crystal & functional & remark & result \\
\hline
vertical Bi2Se3/Sb2Te3 heterostructure of monolayers & r²SCAN+rVV10 with HSE06 band edges & unreliable, as it has next to no gap; this method failed a lab check: barrier for holes & valence band step from the top layer to the bottom layer 0.811 eV \\
monoclinic Ga2O3 (100)/antiferroelectric PbZrO3 (001) & r²SCAN+rVV10 with HSE06 band edges & - & valence band step from the substrate to the film -1.22 eV; conduction band step from the substrate to the film -0.586 eV \\